Computed values

| Formula | Space group | Case | Theory | Result |
|---|---|---|---|---|
| Ag2HgSiTe4 | I-42m | interstitial Ni | the study of a defect (r2SCAN, against HSE06's band edges) | E_form (mid-gap Fermi level, growth conditions favoring the defect) 1.58 eV; midgap interstitial formation energy E_form relative to the elemental phase 0.91 eV |
| Cd4Te3Se | Pmm2 | N on Se's site | the study of a defect (r2SCAN+rVV10, against HSE06's band edges) | E_form (mid-gap Fermi level, growth conditions favoring the defect) 2.75 eV |
| orthorhombic FeTe2 | - | Ir-on-Fe substitution | the study of a defect (r2SCAN, against HSE06's band edges) | E_form (mid-gap Fermi level, growth conditions favoring the defect) 0.22 eV |
| Sn3GeO5 | P21 | Co-on-Ge substitution | the study of a defect (r2SCAN, against HSE06's band edges) | E_form (mid-gap Fermi level, growth conditions favoring the defect) 0.90 eV |
| β-CdP2 | P43212 | interstitial F | the study of a defect (r2SCAN, against HSE06's band edges) | E_form (mid-gap Fermi level, growth conditions favoring the defect) 0.86 eV; midgap interstitial formation energy E_form relative to the elemental phase -2.63 eV |
| ZnAlAsSe | R3m | Cl-on-Se substitution | the study of a defect (r2SCAN, against HSE06's band edges) | E_form (mid-gap Fermi level, growth conditions favoring the defect) 0.64 eV |
| K2NiF4-type Ba2ZrO4 | - | interstitial N atom | the study of a defect (r2SCAN, against HSE06's band edges) | E_form (mid-gap Fermi level, growth conditions favoring the defect) 4.15 eV; midgap interstitial formation energy E_form relative to the elemental phase 3.12 eV |
| δ′-SrSiO3 | - | interstitial N atom | the study of a defect (r2SCAN, against HSE06's band edges) | E_form (mid-gap Fermi level, growth conditions favoring the defect) 5.00 eV; midgap interstitial formation energy E_form relative to the elemental phase 3.97 eV |
| Al2CO | R-3m | Pd-on-Al substitution | the study of a defect (r2SCAN, against HSE06's band edges) | E_form (mid-gap Fermi level, growth conditions favoring the defect) 3.70 eV; mid-gap defect formation energy minimised over sites and allowed chemical potentials 3.70 eV |
| 4H-SiC | P63mc | Pd on Si's site | the study of a defect (r2SCAN, against HSE06's band edges) | E_form (mid-gap Fermi level, growth conditions favoring the defect) 5.70 eV; mid-gap defect formation energy minimised over sites and allowed chemical potentials 5.70 eV |
| α-PbO2-type SnO2 | - | interstitial Al atom | the study of a defect (r2SCAN, against HSE06's band edges) | E_form (mid-gap Fermi level, growth conditions favoring the defect) -2.25 eV; midgap interstitial formation energy E_form relative to the elemental phase -6.36 eV |
| Cu2SiTe2Se | Cmc21 | interstitial H | the study of a defect (r2SCAN, against HSE06's band edges) | E_form (mid-gap Fermi level, growth conditions favoring the defect) 1.16 eV |
| BaSi4O9 | P321 | interstitial S atom | the study of a defect (r2SCAN, against HSE06's band edges) | E_form (mid-gap Fermi level, growth conditions favoring the defect) 4.23 eV; midgap interstitial formation energy E_form relative to the elemental phase 4.13 eV |
| luzonite-type In0.75Ga0.25As | P-43m | Ni-on-In substitution | the study of a defect (r2SCAN+rVV10, against HSE06's band edges) | E_form (mid-gap Fermi level, growth conditions favoring the defect) 1.61 eV |
| ordered In0.5Ga1.5O3 | P-1 | native In interstitial | the study of a defect (r2SCAN, against HSE06's band edges) | E_form (mid-gap Fermi level, growth conditions favoring the defect) 0.02 eV; midgap interstitial formation energy E_form relative to the elemental phase 0.01 eV |
| high-temperature BaGeO3 | - | interstitial F atom | the study of a defect (r2SCAN, against HSE06's band edges) | E_form (mid-gap Fermi level, growth conditions favoring the defect) 1.17 eV; F_i formation energy (E_F at midgap, elemental F reference) -2.26 eV |
| Ag2CdGeS4 | Pna21 | Ga-on-Ge substitution | the study of a defect (r2SCAN, against HSE06's band edges) | E_form (mid-gap Fermi level, growth conditions favoring the defect) 0.36 eV |
| Ba7SrTi8O24 | I4mm | native O interstitial | the study of a defect (r2SCAN, against HSE06's band edges) | E_form (mid-gap Fermi level, growth conditions favoring the defect) 2.75 eV; midgap interstitial formation energy E_form relative to the elemental phase 1.65 eV |
| Si2ON2 | Cmc21 | interstitial Cu atom | the study of a defect (r2SCAN, against HSE06's band edges) | E_form (mid-gap Fermi level, growth conditions favoring the defect) 2.69 eV; midgap interstitial formation energy E_form relative to the elemental phase 2.69 eV |
| Ca2MgO3 | P-3m1 | interstitial Be atom | the study of a defect (r2SCAN, against HSE06's band edges) | E_form (mid-gap Fermi level, growth conditions favoring the defect) -0.34 eV; midgap interstitial formation energy E_form relative to the elemental phase -0.41 eV |
| ordered ZnSe0.875S0.125 | F-43m | Au-on-Zn substitution | the study of a defect (r2SCAN, against HSE06's band edges, with one trapped carrier's self-interaction removed) | E_form (mid-gap Fermi level, growth conditions favoring the defect) 0.86 eV; mid-gap defect formation energy minimised over sites and allowed chemical potentials 0.86 eV |
| Ag3Cu3P2S8 | P1 | native Cu interstitial | the study of a defect (r2SCAN, against HSE06's band edges) | E_form (mid-gap Fermi level, growth conditions favoring the defect) 1.46 eV; midgap interstitial formation energy E_form relative to the elemental phase 1.17 eV |
| Cu2CdSiSe4 | Pmn21 | interstitial O | the study of a defect (r2SCAN, against HSE06's band edges) | E_form (mid-gap Fermi level, growth conditions favoring the defect) 3.26 eV; midgap interstitial formation energy E_form relative to the elemental phase -1.04 eV |
| monoclinic Dy2O3 | - | interstitial H atom | the study of a defect (r2SCAN, against HSE06's band edges) | E_form (mid-gap Fermi level, growth conditions favoring the defect) 1.22 eV |